WTaNaN4 (P-1) was studied in r²SCAN+rVV10, where its magnetic moment equals 0.0 μB/atom. BiGaZr5 (P-6) was studied in r²SCAN, where its magnetic moment equals 0.0 μB/atom. Within r²SCAN+rVV10, NiK2N2H2 (C2/m) is found to have a magnetic moment of 0.0 μB/atom. RuY3O7 (C222_1) was studied in r²SCAN, where its magnetic moment equals 0.0 μB/atom. Within r²SCAN+rVV10, ScSr2O3Cl (C2/m) is found to have a magnetic moment of 0.0 μB/atom. Within r²SCAN, iridium monoboride (P-6m2) is found to have a magnetic moment of 0.0 μB/atom. Within r²SCAN, Ti3BC2 (Cmcm) is found to have a magnetic moment of 0.0 μB/atom. Sn5Co4 (P2/m) was studied in r²SCAN (remark: the magnetic order is undecided), where its magnetic moment equals 0.8 μB/atom. Ba2FeCrO5 (P-62m) was studied in r²SCAN+U, where its magnetic moment equals 0.0 μB/atom. RuZnY2O6 (P2_1/c) was studied in HSE06, where its magnetic moment equals 0.0 μB/atom. Within r²SCAN, InZn2Co (P4_2/mnm) is found to have a magnetic moment of 0.2 μB/atom. Cu3YGe2 (P6/mmm) was studied in r²SCAN, where its magnetic moment equals 0.0 μB/atom. Ga2Ti2N (P2_1/m) was studied in r²SCAN, where its magnetic moment equals 0.0 μB/atom. Be4MgCN2 (R-3m) was studied in r²SCAN, where its magnetic moment equals 0.0 μB/atom. Al3LuO6 (Pna2_1) was studied in r²SCAN, where its magnetic moment equals 0.0 μB/atom. Within r²SCAN, IrNi2Fe2 (Cmcm) is found to have a magnetic moment of 1.7 μB/atom. IrO3F (P2_1/c) was studied in r²SCAN+rVV10, where its magnetic moment equals 0.0 μB/atom. Mn5Fe2S8 (P2) was studied in r²SCAN, where its magnetic moment equals 0.3 μB/atom. Within LAK, CaCsP (P4/nmm) is found to have a magnetic moment of 0.0 μB/atom. Within r²SCAN+rVV10, Zn2OCN2 (P3m1) is found to have a magnetic moment of 0.0 μB/atom. Zn2MnAs2 (Ibam) was studied in r²SCAN, where its magnetic moment equals 0.0 μB/atom. CuAu3Te4 (C2/m) was studied in r²SCAN+rVV10, where its magnetic moment equals 0.0 μB/atom. Within r²SCAN+U, Ga3TiO6 (P21/m) is found to have a magnetic moment of 0.0 μB/atom. TaMoO (C2) was studied in r²SCAN (remark: the magnetic order is undecided), where its magnetic moment equals 0.0 μB/atom. Bi2Cu4O (I4/mmm) was studied in r²SCAN+rVV10, where its magnetic moment equals 0.0 μB/atom. ordered AlTe0.5S2.5 (Pmc2_1) was studied in r²SCAN+rVV10, where its magnetic moment equals 0.0 μB/atom. Within r²SCAN, YGdKCl4 (P1) (remark: the magnetic order is undecided) is found to have a magnetic moment of 0.5 μB/atom. Within r²SCAN, Rh3HfMg2 (P-3m1) is found to have a magnetic moment of 0.0 μB/atom. Y3HfPt4PbBi3 (P-4m2) was studied in r²SCAN, where its magnetic moment equals 0.0 μB/atom. Pt5Si2 (I4/m) was studied in r²SCAN, where its magnetic moment equals 0.0 μB/atom. MgCr2C (P63/mmc) was studied in r²SCAN, where its magnetic moment equals 0.0 μB/atom. Heusler SnZrCo2 (Fm-3m) was studied in PBEsol, where its magnetic moment equals 0.5 μB/atom. When it is measured, the saturation moment per atom is 0.378 μB (L2_1).